Computed values

formula  space group  system  method  remark  result  measured
GeSi7  R3  +0.8% biaxial strain in the (0001) plane  PET-OMat-S (machine-learned potential)  -  elastic strain energy 1.193 meV/atom; half-trace of the in-plane stress tensor (compression negative) 1.302 GPa  -
CdZnSi$_2$O$_6$  R3, rhombohedral  -  PBEsol  -  V/N 9.8 Å3/atom  -
Ti$_6$FeTeS  P$\bar{6}$, hexagonal  keeping the Zr$_6$FeTeS lattice  r2SCAN  -  density of states N(E) averaged over approximately E$_F$ ± 0.2 eV 1.216 states/eV per atom  -
Mn2ZrO4  P4322  -  r2SCAN  -  maximum atom-resolved spin moment 4.490 Bohr magnetons  -
LaFe$_2$Pb$_2$  I4/mmm, tetragonal  -  SevenNet-0 (machine-learned potential)  -  formation energy per atom 0.08 eV/atom  -
Ba$_2$ZrGeO$_6$  Amm2, orthorhombic  -  LDA  doubtful: it includes the strain energy of another functional's geometry  formation energy per atom -3.17 eV/atom  -
boron phosphide (BP)  -  2D sheet  PBE  -  unit-cell edge length a 3.212 angstrom; mean distance to the closest neighbouring atom 1.855 angstrom; separation of the outermost nuclei along the surface normal 0.000 angstrom  -
R-niobium pentoxide  C2/m, monoclinic  -1% strain applied along the [100] axis  PBEsol  -  hole eff. mass (directional harmonic avg.) 1.942 m₀; elastic strain energy 0.847 meV/atom; uniaxial stress σ (positive in tension) -1.892 GPa  -
ordered In$_{0.8}$Ga$_{0.2}$Sb  R3m, rhombohedral  -  vdW-DF  -  formation energy per atom -0.15 eV/atom  -
alpha-BaSnP$_2$O$_8$  -  +2.4% strain applied along the [001] axis  HSE06@PBE  -  computed E$_g$ 5.82 eV  unstrained BaSnP2O8 (C2/m): optical gap 3.65 eV (UV absorption edge, UV-Vis absorption)
NaTi2Mn6O13  R-3  -  PBE+U  -  maximum atom-resolved spin moment 4.080 Bohr magnetons  -
BaSrV$_2$O$_7$  Immm, orthorhombic  -  PBE+U  -  unit-cell edge length a 3.858 angstrom; unit cell dimension b 7.612 angstrom; cell parameter along the c axis 20.04 angstrom  -
CdBe$_4$S$_5$  R3m, rhombohedral  -  PW91  -  V/N 16.4 Å3/atom  -
MgZn$_2$Se$_3$  Imm2, orthorhombic  -  SevenNet-l3i5 (machine-learned potential)  -  formation energy per atom -0.89 eV/atom  -
IrNiSi$_4$  R$\bar{3}$m, rhombohedral  -  MACE-MPA-0 (machine-learned potential)  -  V/N 14.6 Å3/atom  -
Ga4PAs2Sb  Amm2  -  PET-OMat-S (machine-learned potential)  without LO-TO splitting  highest optical phonon frequency at Γ 315 cm^-1  -
GdRuNiSi$_2$  I$\bar{4}$m2, tetragonal  -  PBE  -  formation energy per atom -0.84 eV/atom  -
LuTiSO$_6$  P312, trigonal  -  PBEsol  -  V/N 10.9 Å3/atom  -
NiTaN$_2$  P$\bar{6}$m2, hexagonal  -  PBE  -  total magnetic moment per atom 0.18 μB/atom  -
LuAlP$_2$  P3m1, trigonal  -  WC  -  formation energy per atom -0.69 eV/atom  -
Al$_3$PAsSb  P3m1, trigonal  -  LDA  -  formation energy per atom -0.36 eV/atom  -
AgYS$_2$  R$\bar{3}$m, rhombohedral  -  PBEsol  -  ε(0) 26.9  -
Na$_2$TaNbO$_6$  R$\bar{3}$, rhombohedral  -  PBEsol  doubtful  average electron effective mass 0.47 m₀  -
Ge$_2$SiN$_4$  Pm, monoclinic  (001) in-plane biaxial strain of +3%  SevenNet-l3i5+D3(BJ) (machine-learned potential)  -  V/N 12.2 Å3/atom  -
Ga2SeS  P3m1  -  HSE06@PBE  -  computed E$_g$ 1.89 eV  -
TaMo$_3$S$_8$  P$\bar{6}$m2, hexagonal  +3% strain applied along the [0001] axis  GFN1-xTB (tight binding)  doubtful: it relaxed to a cell whose proportions differ from the given one's by over 8%  computed E$_g$ 0.00 eV  -
GaAlSe$_3$  C2/m, monoclinic  P = 2 GPa  HSE06@PBE  -  computed direct gap E$_g$,dir 1.095 eV  -
ordered Cd$_{0.5}$Hg$_{0.5}$Te  P$\bar{6}$m2, hexagonal  -  PBE  -  unit-cell edge length a 4.899 angstrom; cell parameter along the c axis 6.916 angstrom; theoretical density 6.565 g/cm³; mean distance to the closest neighbouring atom 2.828 angstrom; shortest center-to-vertex distance in the Te coordination polyhedron 2.828 angstrom; longest Te–X distance (X = first-shell neighbor) 2.828 angstrom  -
Li$_2$HOCl  Pnma, orthorhombic  -  PBE  -  formation energy per atom -1.71 eV/atom  -
ordered Sc$_{0.5}$In$_{0.5}$N  P$\bar{3}$m1, trigonal  -  PBEsol  -  incompressibility 196 GPa  -
CoNiAl$_2$  P4/mmm, tetragonal  P = 4.5 GPa  PBEsol  -  V/N 11.2 Å3/atom  -
Ba2HfZrO6  Fm-3m  -  PBEsol  -  formation energy per atom -3.41 eV/atom  -